Simulation summary

| Compound | Space group | Functional | Remark | Energy of mixing from BeZn4Te5 and BeHg4Te5 in the I-4 structure [meV/atom] |
|---|---|---|---|---|
| HgZn$_3$BeTe$_5$ | P1 | OFR2 | doubtful: it includes the strain energy of another functional's geometry | 2.474 |
| BeZn2Hg2Te5 | P1 | LDA | doubtful: it includes the strain energy of another functional's geometry | 4.065 |